DFT results

Q: What does r²SCAN give for W diffusion in bulk fcc Rh (remark: this method missed its lab check)?
A: The E_m of the W–vacancy complex on Rh sites is 2.44 eV.